Simulation summary

At the rev-vdW-DF2 level, H2Se adsorbed on bare TiN(100) (coverage 0.86 per nm², intact) (remark: the program warned about an electronic state) shows a shortest bond from adsorbate Se to surface Ti of 2.81 Å.